First-principles data

1. TiIn3 in I4/mmm: r²SCAN (remark: without LO-TO splitting) highest optical phonon frequency at Γ 196 cm^-1
2. ScLaAl2Si2 in P-3m1: HSE06 (remark: without LO-TO splitting) highest optical phonon frequency at Γ 453 cm^-1
3. K2ZnGeCl6 in R3, +1.5% (10-10) biaxial strain: B3LYP (remark: without LO-TO splitting) highest optical phonon frequency at Γ 332 cm^-1
4. ScCd3AlO6 in R3m, under an applied pressure of 12 GPa: MACE-MPA-0 (machine-learned potential) (remark: without LO-TO splitting) highest optical phonon frequency at Γ 691 cm^-1